Within r2SCAN+rVV10, C8H7NO3S (P21/m) is found to have a nearest-neighbour bond length d(C–H) of 1.08 Å, a nearest-neighbour bond length d(C–O) of 1.21 Å, a smallest carbon–carbon separation d_min of 1.38 Å, a nearest-neighbour bond length d(C–N) of 1.38 Å and a nearest-neighbour bond length d(O–S) of 1.44 Å. CrCoB (Pnma) was studied in r²SCAN, where its nearest-neighbour bond length d(Co–B) equals 2.01 Å and its nearest-neighbour bond length d(Cr–B) equals 2.31 Å. tetragonal ZrPd12Bi3 (P4/mmm, no. 123) was studied in r²SCAN, where its smallest palladium–palladium separation d_min equals 2.80 Å, its nearest-neighbour bond length d(Zr–Pd) equals 2.80 Å and its nearest-neighbour bond length d(Pd–Bi) equals 2.88 Å. cubic ZrPtAuZn (F-43m, no. 216) was studied in r²SCAN, where its nearest-neighbour bond length d(Pt–Zn) equals 2.82 Å, its nearest-neighbour bond length d(Zr–Au) equals 2.82 Å and its nearest-neighbour bond length d(Zr–Pt) equals 2.82 Å.